DFT results

Copper in an interstitial position paired with a zinc substitutional (Cu_i–Zn_Si) in diamond cubic Si (Fd-3m) (charge -1, atom: Cu with 1 Zn at 2.30 Å and 9 Si at 2.51 to 2.89 Å, part of the defect) was studied in r2SCAN ΔSCF (remark: such values missed their lab check, which had only other elements; one k-point can split like atoms by about 0.3 eV), where its Cu 2p core-level binding energy shift relative to interstitial Cu in charge state +1 equals -1.12 eV, its initial-state component of the Cu 2p XPS chemical shift, referenced to the copper interstitial in the +1 charge state equals -1.06 eV and its final-state contribution to the Cu 2p core-level shift relative to interstitial Cu in charge state +1 equals -0.06 eV.